{"compound": "SnPF", "space_group": "#187", "method": "WC", "electronic DOS in a window of about ±0.2 eV centered on the Fermi energy [states/eV per atom]": 0.357, "Fermi-surface average of vF [10⁵ m/s]": 7.355}
{"compound": "Ni₂Pd₂GeSi₃", "space_group": "#6", "system": "-0.5% biaxial strain parallel to (001)", "method": "DFT-PBEsol", "electronic DOS in a window of about ±0.2 eV centered on the Fermi energy [states/eV per atom]": 0.333, "E_strained − E_unstrained [meV atom⁻¹]": 0.584, "half-trace of the in-plane stress tensor (compression negative) [GPa]": -1.251}